With PW91, we obtain for tetragonal barium tungstate(0 0 1) (12.9 Å thick film) an electron affinity of 2.53 eV. Calculations on NbMnAs2(10-10) (space group #164) (6.2 Å thick film) with PBE yield a density of states within about 0.2 eV of the Fermi level of 0.582 states/eV per atom, a spin polarisation near the Fermi level of -20.81 % and a largest spin moment on one atom of 3.241 μB.